| crystal | symmetry | case | theory | result |
|---|---|---|---|---|
| Cd₂ZnSeTe₂ | P3m1 | (112̄0) face, slab thickness = 6.6 Å | PBEsol | calculated bandgap 1.5 eV |
| Li₃Ga₂ intermetallic | R3̄m | - | PBE | N(E) within ~0.2 eV of EF 0.194 states/eV per atom |